First-principles data

We ran r2SCAN-D4/SMD//B3LYP-D4 on the aqueous oxidation of the Si-H bond of Si(OSiH3)(SiH3)(OH)-H (a cluster model of silicon with oxygen) by peracetic acid (explicit solvation by 3 extra waters, 1 molar etchant, oxidation in more than one elementary step) (remark: this method missed its lab check; the change with temperature is unreliable) and found that its log10 of the per-bond transition state theory rate in s⁻¹ at 80 °C in 1 M etchant is 3.9.
We ran PBE0-D3(BJ)//ωB97X-D3(BJ) on the ionizing electron–YCl₂(SH) collision producing YCl₂ + SH⁺ + 2e in the gas phase (remark: not checked against measurements) and found that its thermodynamic energy threshold E_thr at 0 K is 14.33 eV.